Calculations on SnO (P63mc) with vdW-DF2 yield a calculated bandgap energy of 1.50 eV. Experimentally, SnO (P4/nmm) has a band gap of 0.7 eV.

Calculations on Mg3SeTe4Zn2 (#160) with PET-OMAD-S (machine-learned potential) (remark: without LO-TO splitting) yield a highest Γ-point phonon frequency of 308 cm⁻¹.

Calculations on Li3NaS4Ti (#215) with PET-OMat-S (machine-learned potential) yield a frequency of the lowest Γ-point optical mode (negative values denote imaginary frequencies) of 111.6 cm⁻¹, a directionally averaged lattice thermal conductivity κL at 300 K of 3.390 W/(m K) and an orientation-averaged phonon thermal conductivity at 300 K for isotopically pure material of 3.401 W/(m K).

With PBEsol+D3, we obtain for Ca2PF (Pmmn) (+1% biaxial strain in the (001) plane) an elastic strain energy of 1.440 meV per atom and an average in-plane normal stress (+ tensile, − compressive) of 1.101 GPa.